First-principles data

At the DFT (PBEsol) level, the step running along the [1-10] direction on the (110) facet of NiAl in Pm-3m (1 ML high, unreconstructed) (remark: not checked against measurements; not resolved from the numerical error) shows a step-step interaction coefficient A (energy per unit length A/w², terrace width w) of 365 meV Å.
At the RPBE on rescaled PBEsol geometries level, the [01-1] step (for a miscut toward (111)) on the (211) surface of Mo in Im-3m (1 ML high, unreconstructed) (remark: not checked against measurements; not converged with the slab's thickness or the k-mesh; not resolved from the numerical error) shows a step-step interaction coefficient A (energy per unit length A/w², terrace width w) of -458 meV Å.
According to DFT (PBEsol), the close-packed B-type step (triangular microfacet) on the (111) surface of Cu in Fm-3m (1 ML high, unreconstructed) (remark: not checked against measurements; fitted to a few narrow terraces) has a step-step interaction coefficient A (energy per unit length A/w², terrace width w) of 212 meV Å.